Calculated properties

formula, system, functional, remark, shortest edge of the pseudocubic cell [Å], middle edge of the pseudocubic cell [Å], longest edge of the pseudocubic cell [Å]
"Ce-doped t-ZrO2 (P42/nmc, 25% Ce on cation sites)", "cell and ions relaxed to zero stress, single Zr24Ce8O64 SQS cell", DFT (r2SCAN), -, 5.182, 5.189, 5.294
"Ti-doped t-Hf0.5Zr0.5O2 (P42/nmc, 12.5% Ti on cation sites)", "+2% biaxial strain relative to the polar phase's (001) plane, lowest-energy orientation for this phase, one Hf14Zr14Ti4O64 SQS cell", DFT (r2SCAN), "not checked against measurements; the tetragonal cell is distorted, and is tetragonal only on average", 5.024, 5.109, 5.371
"vacancy-compensated Ba-doped ZrO2 (monoclinic, P21/c) with 6.25% Ba on cation sites and 3.12% vacancies on O sites", "-2% biaxial strain relative to the polar phase's (111) plane, lowest-energy orientation for this phase, one Zr30Ba2O62 SQS cell", r2SCAN+rVV10, not checked against measurements, 5.123, 5.172, 5.330
"HfO2, tetragonal, S.G. P42/nmc, cation sites 6.25% Al and 6.25% Nb", "-2% biaxial strain relative to the polar phase's (001) plane, lowest-energy orientation for this phase, one Hf28Al2Nb2O64 SQS cell", DFT (r2SCAN), "not checked against measurements; the tetragonal cell is distorted, and is tetragonal only on average", 4.891, 5.152, 5.285
"tetragonal (P42/nmc) Hf0.5Zr0.5O2:Nb,N with Nb at a cation-site fraction of 12.5% and N at an anion-site fraction of 6.25%", "cell and ions relaxed to zero stress, single Hf14Zr14Nb4O60N4 SQS cell", DFT-PBEsol, not checked against measurements, 5.056, 5.068, 5.201
"Ti-doped t-HfO2 (P42/nmc, 6.25% Ti on cation sites)", "cell and ions relaxed to zero stress, single Hf30Ti2O64 SQS cell", DFT-PBEsol, not checked against measurements, 5.045, 5.045, 5.178
"monoclinic (P21/c) ZrO2 with Ca on 3.12% of the cation sites, compensating vacancies on 1.56% of the O sites and uncompensated vacancies on 1.56% of the O sites", "stress-free, one quasi-random Zr31CaO62 cell", r2SCAN+rVV10, not checked against measurements, 5.137, 5.231, 5.298
"vacancy-compensated Mg-doped ZrO2 (monoclinic, P21/c) with 3.12% Mg on cation sites and 1.56% vacancies on O sites", "+3% biaxial strain relative to the polar phase's (111) plane, lowest-energy orientation for this phase, one Zr31MgO63 SQS cell", DFT-PBEsol, not checked against measurements, 4.987, 5.153, 5.343
tetragonal (P42/nmc) Hf0.5Zr0.5O2 with Sr on 6.25% of the cation sites and compensating vacancies on 3.12% of the O sites, "stress-free, one quasi-random Hf15Zr15Sr2O62 cell", hybrid DFT (HSE06), "not checked against measurements; the tetragonal cell is distorted, and is tetragonal only on average", 5.112, 5.124, 5.178
"Ce-doped t-HfO2 (P42/nmc, 12.5% Ce on cation sites)", "0% biaxial strain relative to the polar phase's (111) plane, lowest-energy orientation for this phase, one Hf28Ce4O64 SQS cell", DFT (r2SCAN), "not checked against measurements; the tetragonal cell is distorted, and is tetragonal only on average", 5.130, 5.142, 5.200
"antipolar orthorhombic (Pbca) HfO2 with Si on 12.5% of the cation sites, with the dopants clustered on neighbouring sites", fully relaxed Hf28Si4O64 supercell, DFT-PBEsol, not checked against measurements, 4.962, 5.011, 5.175
P21/c Hf0.5Zr0.5O2 with 6.25% of the cations replaced by Ti, "-2% biaxial strain relative to the polar phase's (111) plane, lowest-energy orientation for this phase, one Hf15Zr15Ti2O64 SQS cell", DFT-PBEsol, not checked against measurements; the monoclinic phase is strongly distorted, 5.025, 5.135, 5.340